We ran PET-OMat-S (machine-learned potential) on orthorhombic SbNiO3 (#62) (remark: not the ground state) and found that its lowest zone-centre optic mode frequency (negative when imaginary) is -411.7 1/cm.
When orthorhombic Zn3SeTe2 (#21) is calculated with HSE06, the computed electronic band gap is 1.19 eV.